First-principles data

When 1T-Se2Ti [P-3m1, No. 164] (uniaxial [1-100] strain of +1.5%) is calculated with HSE06+D3(BJ), the density of states within about 0.2 eV of the Fermi level is 0.071 states/eV per atom.